With r²SCAN+rVV10, we obtain for TaAcO4 in P2/c, #13 a shear modulus of 58 GPa and a Young's modulus of 153 GPa. Calculations on BaSr2La9Cu6N12 in C2/m with r2SCAN yield a shear modulus of 52 GPa and a Young's modulus of 133 GPa. With PBEsol, we obtain for Zr2Hf2YCsN6 in P-3m1, #164 a shear modulus of 103 GPa and a Young's modulus of 257 GPa. With r2SCAN, we obtain for TaAsO4 in P2_1/c, #14 a shear modulus of 49 GPa and a Young's modulus of 120 GPa. Calculations on Co7Nb8Ge8 in F-43m, #216 with r2SCAN yield a shear modulus of 102 GPa and a Young's modulus of 258 GPa. Calculations on Sc6Hf2N7 in P4332 with r2SCAN yield a shear modulus of 153 GPa and a Young's modulus of 365 GPa. With r²SCAN+rVV10, we obtain for SrGeB2O6 in R-3, #148 a shear modulus of 64 GPa and a Young's modulus of 166 GPa. With r2SCAN, we obtain for HgSnSCl2 in Cmcm a shear modulus of 14 GPa and a Young's modulus of 38 GPa. With r2SCAN, we obtain for InNi2Nd2 in Cmmm, #65 a shear modulus of 32 GPa and a Young's modulus of 84 GPa. With PBEsol, we obtain for Zr3Tl2C2 in P63/mmc a shear modulus of 58 GPa and a Young's modulus of 150 GPa. Calculations on Sr10As2Se7 in Pnnm, #58 with r2SCAN yield a shear modulus of 24 GPa and a Young's modulus of 61 GPa. Calculations on LiAlCr2V2O8 in Imm2 with r²SCAN+U yield a shear modulus of 81 GPa and a Young's modulus of 210 GPa. Calculations on Li2IrO3 in P-1 with r2SCAN yield a shear modulus of 69 GPa and a Young's modulus of 177 GPa. With r²SCAN+rVV10, we obtain for AlPO7NH3S in P3, #143 a shear modulus of 41 GPa and a Young's modulus of 94 GPa. Calculations on stannite CdAg2GeSe4 in I-42m, #121 with PBEsol yield a shear modulus of 15 GPa and a Young's modulus of 41 GPa. With r2SCAN, we obtain for B3AsO6 in P2_12_12_1, #19 a shear modulus of 10 GPa and a Young's modulus of 21 GPa. With r2SCAN, we obtain for Nb2Sc3Si3 in P6_3/mcm, #193 a shear modulus of 90 GPa and a Young's modulus of 219 GPa. Calculations on BeZnSe2 in Pca2_1, #29 with r2SCAN yield a shear modulus of 40 GPa and a Young's modulus of 102 GPa. With r²SCAN+rVV10, we obtain for Sn5O8 in P2_1/c, #14 a shear modulus of 49 GPa and a Young's modulus of 117 GPa. With r2SCAN, we obtain for Ni6TaZr5 in Amm2, #38 a shear modulus of 38 GPa and a Young's modulus of 107 GPa. Calculations on Bi2Au5Sb4 in C2/c, #15 with r²SCAN+D4 yield a shear modulus of 15 GPa and a Young's modulus of 42 GPa. With r2SCAN, we obtain for 4H-GaN a shear modulus of 114 GPa and a Young's modulus of 286 GPa. Experiment gives GaN (wurtzite, P63mc) a shear modulus of 121 GPa (single crystal, indentation) and a Young's modulus of 287 GPa. Calculations on CaAuBF10 in R-3, #148 with r²SCAN+rVV10 yield a shear modulus of 10 GPa and a Young's modulus of 24 GPa. Calculations on Li2GeSe3 in Cc with r²SCAN+rVV10 yield a shear modulus of 13 GPa and a Young's modulus of 34 GPa.